r2SCAN run on amorphous InGaZnO4 (cooled at 270 K/ps), H atom (of a hydroxyl; nearest O at 0.983 and 2.11 Å; its O has Ga at 2.00 Å (which has 4 O), Zn at 2.04 Å (4 O), Zn at 2.10 Å (4 O)) at interstitial H (charge +1; as a hydroxyl; nearest metals Ga at 2.4 Å, Zn at 2.4 Å, Zn at 2.6 Å, Zn at 2.9 Å and Zn at 3.2 Å) (remark: such values missed their lab check, which had only other elements; a learned potential made the glass) finished: quadrupole coupling C_Q of ²H = 0.245 MHz, field-gradient asymmetry η = 0.08